Calculated properties

1. PtBa6S5 in C2/m, no. 12, neutral barium interstitial (Ba_i), 36-atom cell: HSE06 hybrid DFT calculated widest gap near the Fermi level 2.894 eV, calculated gap between filled and empty levels 0.000 eV